Calculated properties

When Ag<sub>4</sub>Zn<sub>2</sub>Ga<sub>5</sub>(001) (C2/m) (6.3 Å thin film) is calculated with PET-OMAD-S (machine-learned potential), the surface energy is 0.85 J/m². We ran DFT (r2SCAN) on N<sub>O</sub> in SrLa<sub>2</sub>AlO (P2/m) (sublattice concentration 1/6) and found that its density of states within about 0.4 eV of the Fermi level is 0.464 states/eV per atom. When Ti<sub>6</sub>In<sub>2</sub>O(10-10) (P-3m1) (5.1 Å thin film) is calculated with MACE-MPA-0 (machine-learned potential), the surface energy is 1.43 J/m². When V<sub>Co</sub>[0] (next to 6 Ga and 3 Hf) in Hf<sub>3</sub>Co<sub>2</sub>Ga<sub>4</sub> (P3) (pure-element reservoirs, 27-atom supercell) is calculated with DFT (r2SCAN), the formation energy is 1.35 eV.